At the AM05 level, Be4SO3 (P-43m) shows an electron effective mass of 0.45 electron masses.